When subsurface Cl_i in CoSi2(111) (Si termination) (2.0 Cl atoms/nm², most stable site up to 2.58 Å deep) is calculated with r²SCAN+rVV10 on rescaled rev-vdW-DF2 geometries (remark: the same calculation in rev-vdW-DF2 missed its lab check on pure metals; the thin clean slab is slightly more stable with its upper planes slid; metastable, as a structure with a displaced host atom lies over 1 eV lower), the ΔE_abs(Cl) vs. HCl(g) − ½ H2(g) (< 0 exothermic) is 5.80 eV and the energy relative to adsorbed Cl is 6.80 eV. We ran RPBE on rescaled rev-vdW-DF2 geometries on subsurface fluorine occupying an interstitial position in Al(111) (2.0 F atoms/nm², most stable site up to 2.15 Å deep) (remark: the same calculation in rev-vdW-DF2 missed its lab check on pure metals) and found that its ΔE_abs(F) vs. HF(g) − ½ H2(g) (< 0 exothermic) is 0.59 eV. When interstitial oxygen just below the Al/Sc-terminated (111) surface of Al3Sc (1.1 O atoms/nm², most stable site 2.15 to 4.3 Å deep) is calculated with BEEF-vdW on rescaled rev-vdW-DF2 geometries (remark: the same calculation in rev-vdW-DF2 missed its lab check on pure metals), the reaction energy for H2O(g) → O(absorbed) + H2(g) (negative if exothermic) is -0.59 eV and the energy relative to adsorbed O is 1.57 eV. We ran r²SCAN+rVV10 on rescaled rev-vdW-DF2 geometries on interstitial nitrogen just below the Ni/Si-terminated (111) surface of NiSi (axes b < a < c, 1.3 N atoms/nm², most stable site up to 2.15 Å deep) (remark: the same calculation in rev-vdW-DF2 missed its lab check on pure metals) and found that its absorption energy of N relative to NH3(g) − 3/2 H2(g) (negative = exothermic) is 1.91 eV and its energy relative to adsorbed N is 1.76 eV. When subsurface silicon occupying an interstitial position in Ir(111) (1.7 Si atoms/nm², most stable site 2.15 to 4.3 Å deep) is calculated with rev-vdW-DF2 (remark: this method missed its lab check on pure metals; metastable, as a structure with a displaced host atom lies over 1 eV lower), the absorption energy (Si taken from solid Si, negative if exothermic) is 3.39 eV and the energy relative to adsorbed Si is 4.76 eV. When subsurface interstitial B under the Al-terminated RuAl(100) surface (1.4 B atoms/nm², most stable site up to 2.15 Å deep) is calculated with r²SCAN+rVV10 on rescaled rev-vdW-DF2 geometries (remark: the same calculation in rev-vdW-DF2 missed its lab check on pure metals; metastable, as a structure with a displaced host atom lies lower), the absorption energy of B relative to BH3(g) − 3/2 H2(g) (negative = exothermic) is 0.55 eV and the energy relative to adsorbed B is -0.20 eV. We ran BEEF-vdW on rescaled rev-vdW-DF2 geometries on subsurface nitrogen occupying an interstitial position in Ru(0001) (1.7 N atoms/nm², most stable site 2.15 to 4.3 Å deep) (remark: the same calculation in rev-vdW-DF2 missed its lab check on pure metals) and found that its absorption energy of N relative to NH3(g) − 3/2 H2(g) (negative = exothermic) is 2.85 eV and its energy relative to adsorbed N is 3.03 eV. When subsurface interstitial B under the Si-terminated TaSi2(10-12) surface (1.0 B atoms/nm², most stable site 2.15 to 4.3 Å deep) is calculated with RPBE on rescaled rev-vdW-DF2 geometries (remark: the same calculation in rev-vdW-DF2 missed its lab check on pure metals), the absorption energy of B relative to BH3(g) − 3/2 H2(g) (negative = exothermic) is -0.03 eV and the energy relative to adsorbed B is 0.69 eV.